Simulation summary

When the (103) surface of Ta5Mo (space group P4/mmm) is calculated with DFT (r2SCAN), the work function is 4.81 eV.
We ran DFT-PBEsol on the (101) face of Ga4Te (space group I4/m, tetragonal) and found that its work function is 4.33 eV.
We ran DFT (r2SCAN) on the (211) surface of Li3YMg4 (space group Im-3m) and found that its work function is 3.25 eV.
We ran DFT (r2SCAN) on the (211) surface of TaNi4P2 (space group P42/mnm) (no spin) and found that its work function is 4.71 eV.